Calculated properties

Compound	Symmetry	System	experimental value	Theory	Remark	Result
NiPt₅Co₄	P4/mmm	at p = 1.5 GPa	-	DFT-PBEsol	-	theoretical electronic band gap 0.0 eV
PdTiGeSi	Pmn2₁	-	-	DFT (LDA)	-	D(E) averaged from about 0.2 eV below to about 0.2 eV above E_F 0.359 states/eV per atom
Sn₂ZnO₅	C2/c	in the ZnGe₂O₅ lattice	-	DFT (r2SCAN)	-	electron effective mass 0.32 m_0
MnCo2Ge	Fm-3m	-1% biaxial strain in the (111) plane	-	HISS	doubtful	strain energy per atom 1.708 meV per atom; half-trace of the in-plane stress tensor (compression negative) -1.918 GPa
SnMg₃Si₂O₈	C2/m	-1% (100) biaxial strain	-	DFT-PBEsol	-	mean atomic volume 12 Å³/atom
Ru2IrCo3Ni2	Pmmm	-	-	DFT-PBEsol	-	maximum distance from Ni to its first-shell neighbors 2.584 Å
BiSnIn₂Zr₁₂	Fm3̄	-	-	PET-MAD-S 1.6 (machine-learned potential)	without LO-TO splitting	top zone-centre optical mode 198 1/cm
PF₄	P1	in the AsF₄ lattice	-	HSE06+D3(BJ)	-	theoretical smallest valence-to-conduction band gap at the same k-point 7.539 eV
AgNiSrSi	R3m	-	-	DFT (r2SCAN)	-	formation enthalpy -0.3 eV atom⁻¹
ZnIn3AsSe4	P1	-	-	DFT-PBEsol	-	formation enthalpy -0.5 eV atom⁻¹
C₉H₁₁NO₃	P1	-	-	r2SCAN+rVV10	-	theoretical electronic band gap 3.7 eV
lithium tantalate	Pnma	-	LiTaO3 (R3c): band gap 4.7 eV	TASK	-	theoretical electronic band gap 3.8 eV
In₄CoLa	Cmcm	-	-	SG4	-	D(E) averaged from about 0.4 eV below to about 0.4 eV above E_F 0.525 states/eV per atom
AlAg₂O₄	I4₁/a	-	-	rMS-RPBEl	doubtful: the average over energy may be far from the value at the Fermi level itself, and can even change the other way	D(E) averaged from about 0.4 eV below to about 0.4 eV above E_F 0.505 states/eV per atom
hcp magnesium metal	P6₃/mmc	+1% (0001) biaxial strain	-	DFT-PBEsol	doubtful: the k-mesh, or the interpolation on it, may be too coarse	lowest zone-centre optic mode frequency (negative when imaginary) 129.5 1/cm
Ag₃CdLaSi₂	Amm2	-	-	DFT (r2SCAN)	doubtful: the k-mesh, or the interpolation on it, may be too coarse	D(E) averaged from about 0.2 eV below to about 0.2 eV above E_F 0.300 states/eV per atom
C₁₀H₁₂O₈	P1̄	-	-	HSE06+BSE	-	E_b^exc of the direct-exciton ground state 2.636 eV; lowest optically allowed excitonic transition energy 2.881 eV
SnCoMnHf	F4̄3m	-	-	hybrid DFT (HSE06)	-	theoretical smallest valence-to-conduction band gap at the same k-point 1.385 eV; shear modulus (VRH average) 127.6 GPa; E_VRH 312.0 GPa; elastic constant C11 351.2 GPa; elastic constant C12 105.9 GPa; elastic constant C44 131.0 GPa
TlInF₆	P3̄	-	-	hybrid DFT (HSE06)	-	energy difference ΔE with respect to the R3̄ ordered configuration -1.781 meV per atom
InCuCo₂	P4/mmm	-	-	DFT (r2SCAN)	-	mean atomic volume 14 Å³/atom
ZnHg₂PbTe₄	R3m	-	-	PBEsol0	doubtful: differences from other cells or methods may come from unequal k-meshes, smearings or other settings	theoretical smallest valence-to-conduction band gap at the same k-point 1.504 eV
Au₃Ag₂MgSc	C2	-	-	DFT (r2SCAN)	-	average of the 20 shortest interatomic distances from the Sc site 3.407 Å
InPd₂Zr₂P	I4̄2d	-	-	DFT (r2SCAN)	-	theoretical electronic band gap 0.6 eV
In₄AuLiSr₂	Amm2	-	-	vdW-DF-cx	-	D(E) averaged from about 0.2 eV below to about 0.2 eV above E_F 0.451 states/eV per atom
A-type Y2O3	P-3m1	-3% uniaxial strain along [11-20], other dimensions held	-	PET-OMat-S+D3(BJ) (machine-learned potential)	-	strain energy per atom 9.831 meV per atom; uniaxial stress (+ tensile, − compressive) -7.952 GPa
L10 NiFe	-	-	Fe0.5Ni0.5 (alloy, Fm-3m): ordered moment 2.6 μB (for Fe, neutron diffraction and magnetometry)	DFT (LDA)	-	D(E) averaged from about 0.2 eV below to about 0.2 eV above E_F 0.686 states/eV per atom; average Fermi velocity 4.173 10⁵ m/s; DOS spin polarization near E_F -22.08 %; largest single-site spin moment (m_max) 2.442 Bohr magnetons
NiRbCsI₅	Imm2	-	-	DFT (r2SCAN)	-	net spin moment 0.1 μ_B/atom
ZnPt₄Zr₂Mg	R3̄m	R3̄m-type order, 50% pairs of dissimilar atoms	-	DFT-PBEsol	-	formation enthalpy -0.8 eV atom⁻¹
Nb3Al	P4/mmm	+4.5% shear strain between [110] and [001]	-	DFT-PBEsol	-	D(E) averaged from about 0.2 eV below to about 0.2 eV above E_F 0.654 states/eV per atom; strain energy per atom 6.131 meV per atom; shear stress σ_s 2.678 GPa
HfAg₂Se₃	C2/m	at p = 1 GPa	-	DFT-PBEsol	-	mean atomic volume 22 Å³/atom
TiB	Pnma	+1.5% uniaxial strain along [100]	-	BEEF-vdW	-	D(E) averaged from about 0.2 eV below to about 0.2 eV above E_F 0.511 states/eV per atom; strain energy per atom 2.701 meV per atom; uniaxial stress (+ tensile, − compressive) 5.592 GPa
AlCu₂Ti	P4/mmm	-	-	DFT (r2SCAN)	-	formation enthalpy -0.2 eV atom⁻¹